With r²SCAN, we obtain for ordered Cs2Cd0.5Zn0.5Si (space group C2/m) a harmonic mean of the directional hole effective masses of 0.626 m₀.